Calculated properties

* CH⁻ formation by electron attachment to gas-phase HCO with loss of a neutral oxygen atom: CCSD(T)//ωB97X-D3(BJ) (remark: not checked against measurements) thermochemical threshold Eth(0 K) 6.97 eV
* a-HfO2 with a surface OH coverage of 6.7 per nm², H2 adsorbed on a full inhibitor layer of butylphosphonic acid (bound by BuPO3H2 + OH* → PC4H10O3* + H2O; 3.3 per nm²), 1.19 nm² supercell: r²SCAN+rVV10 (remark: this method missed its lab check on layers' densities and losses; one patch of a glass that a learned potential made) adsorption energy for molecular (undissociated) adsorption, negative if favorable -0.02 eV
* fluorosilicate glass (SiOF) with 7% F (modelled as Si36F8O68), reaction Si-F + HCl → Si-Cl + HF of one molecule with one Si-F bond, at one 1.58 Å bond picked for a low transition state, with the attacked Si bonded to F at 1.58, O at 1.61, O at 1.61 and O at 1.61 Å, and the leaving F to 1 Si: PBE0-D3(BJ) on r²SCAN+rVV10 geometries (remark: not checked against measurements; the glass is a bond-switching model) insertion energy of the intact molecule from the gas phase to a site beside the bond in the empty glass -0.35 eV
* HCO on the Si-terminated (111) surface of C54-phase TiSi2: rev-vdW-DF2 (remark: this method missed its lab check; some starts fell apart, so it may be short-lived) formation energy relative to CH4(g), H2O(g) and H2(g) 1.31 eV
* the Mo-terminated A15 Mo3Al(001) / 8.2 O atoms per nm² / AlMo2-terminated A15 Mo3Al(001) junction, listed from the bottom up, close-packed rows parallel: DFT-r2SCAN (remark: this method missed its lab check; an idealized interface; it has moments that may be an artifact; a lower structure may exist) work of separation at the weakest cut 2.90 J m-2
* gas-phase reaction AlMe2(GeH3) → AlMe2 + GeH3: a collision-limit estimate on ωB97M-V//PBE0-D3(BJ) (remark: not checked against measurements) log10 of the upper-bound first-order rate constant (s⁻¹) in the high-pressure limit at 200 °C -15.5, log10 of the upper-bound first-order rate constant (s⁻¹) in the high-pressure limit at 300 °C -9.9, log10 of the upper-bound first-order rate constant (s⁻¹) in the high-pressure limit at 400 °C -6.0
* wurtzite CoO(0001) with 5.7 bridging OH per nm² (a model of native cobalt oxide), reaction O-H* + Ru(EtCp)2 → O-Ru(EtCp)* + EtCpH (Ru(EtCp)2 = bis(ethylcyclopentadienyl)ruthenium) at a full inhibitor layer of aniline (bound by aniline + OH* → C6H6N* + H2O; 3.6 per nm²), less one molecule per cell,, 1.40 nm² surface unit cell, gas-phase pressure of 10 Pa: transition-state theory on rev-vdW-DF2//r²SCAN+rVV10 (remark: not checked against measurements; the reference layer relaxed to a lower form; this method nearly closes the oxide's gap; with estimated vibrations) common logarithm of the net per-site reaction rate in s⁻¹ at 150 °C, competition from other reactions ignored -27.7, common logarithm of the net per-site reaction rate in s⁻¹ at 250 °C, competition from other reactions ignored -22.6, common logarithm of the net per-site reaction rate in s⁻¹ at 350 °C, competition from other reactions ignored -19.1
* amorphous In-Ga-O with In:Ga = 2:1, O atom (of a hydroxyl; neighbours In at 2.20 Å (which has 5 O), In at 2.23 Å (6 O), In at 2.25 Å (6 O); H at 1.012 Å; 1.01 Å from the defect) at an O vacancy holding two H (charge +2; as one H on metal and a hydroxyl; the missing O was bonded to 4 In; nearest metals In at 2.1 Å, In at 2.2 Å, In at 2.3 Å, In at 2.6 Å and In at 3.6 Å): DFT-r2SCAN (remark: such values missed their lab check; a learned potential made the glass; the sign means little, as η is near 1) nuclear quadrupole coupling constant C_Q of ¹⁷O -3.33 MHz, asymmetry ηQ of the quadrupole coupling tensor 0.95
* amorphous InGaZnO4 with a low mass density of 5.24 g cm⁻³, O atom (bonded to 1 In and 2 Ga; 3.10 Å from the defect) at an O vacancy (charge 0; the missing O was bonded to 2 Ga and 1 Zn; nearest metals Ga at 1.5 Å, Ga at 1.6 Å, Zn at 1.9 Å, Zn at 3.1 Å and Ga at 3.7 Å): DFT-r2SCAN (remark: not checked against measurements; a learned potential made the glass; with the core hole its sign may differ) O 1s binding energy shift in the initial-state approximation, relative to the O mean in the pristine film 0.60 eV, O 1s binding energy shift without final-state effects, relative to the same atom in the absence of the defect -0.11 eV
* Cu on Te's site in free-standing monolayer 2H-MoTe2: rev-vdW-DF2 preferred charge state when the Fermi level lies at the middle of the band gap 0.00 e
* amorphous In-Ga-Zn oxide (In:Ga:Zn = 3:1:1), O atom (neighbours In at 2.14 Å (which has 6 O), In at 2.18 Å (5 O), In at 2.18 Å (6 O), In at 2.21 Å (5 O)), defect-free, quenched sample 1, 1 eV broadening, energy scale calibrated to ZnO's measured peak: r²SCAN with a full core hole (remark: such values missed their lab check; a learned potential made the glass) E_onset (O K-edge, σ = 0.25 Mb) 531.65 eV, O K-edge XAS centroid (528–548 eV) 538.45 eV, energy position of peak 1 of 3 in the O K-edge X-ray absorption near-edge structure 533.2 eV, O K-edge absorption peak energy (2nd of 3 peaks) 538.9 eV, O K-edge XAS peak energy E_peak (3rd of 3) 545.8 eV
* amorphous In-Ga-Zn oxide (In:Ga:Zn = 2:1:3), O atom (bonded to 1 In, 1 Ga and 1 Zn; 3.19 Å from the defect) at an O vacancy (charge +2; the missing O was bonded to 2 In, 1 Ga and 1 Zn; nearest metals In at 2.2 Å, Ga at 2.3 Å, In at 2.3 Å, Zn at 2.9 Å and Zn at 3.4 Å): HSE06 on r²SCAN geometries (remark: such values missed their lab check; a learned potential made the glass; includes a lasting rearrangement of the glass) nuclear quadrupole coupling constant C_Q of ¹⁷O 3.85 MHz